First-principles data

compound; symmetry; functional; bulk modulus B [GPa]
Sr2Ti2O5; P4_2/mmc, No. 131; r2SCAN meta-GGA; 156
AgCd3; P63/mmc; r2SCAN meta-GGA; 73